Calculated properties

Calculations on a (331) slab of cubic Sc2NiRu (Fm-3m) with DFT (r2SCAN) yield a surface energy of 1.96 J/m2.
Calculations on a (11-21) slab of hexagonal TbMgPd (P-62m) with DFT (r2SCAN) yield a surface energy of 1.08 J/m2.
With r²SCAN+rVV10, we obtain for the (001) surface of SrCu2GeS4 (I-42m) (remark: may be polar) a surface energy of 1.03 J/m2.
Calculations on a (0001) slab of rhombohedral Co3Ge2 (R-3m) with DFT (r2SCAN) yield a surface energy of 1.37 J/m2.
Calculations on a (210) slab of orthorhombic Sc4RuCl6 (Pbam) with r²SCAN+rVV10 (remark: may be polar) yield a surface energy of 0.27 J/m2.
With DFT (r2SCAN), we obtain for a (11-2) slab of monoclinic AgMg2InS4 (Cm) a surface energy of 0.54 J/m2.
Calculations on a (21-34) slab of rhombohedral Sc15VRu8OsPt7 (R3m) with DFT (r2SCAN) yield a surface energy of 2.10 J/m2.
Calculations on a (101) slab of tetragonal KIr2PtGa4 (P4/mmm) with DFT (r2SCAN) yield a surface energy of 0.66 J/m2.
With r²SCAN+rVV10, we obtain for the (331) surface of NiPtAl2 (Fm-3m) (no spin) a surface energy of 1.79 J/m2.
Calculations on a (110) slab of orthorhombic Cs3Zn3As2P (Cmcm) with DFT (r2SCAN) yield a surface energy of 0.33 J/m2.
Calculations on a (221) slab of orthorhombic CsNO3 (Pnma) with r²SCAN+rVV10 yield a surface energy of 0.25 J/m2.
Calculations on a (001) slab of orthorhombic Ta5Ag (Cmmm) with DFT (r2SCAN) yield a surface energy of 2.44 J/m2.